Simulation summary

[HSE06] MgCd2Te3 (P3m1): theoretical Eg^dir = 1.873 eV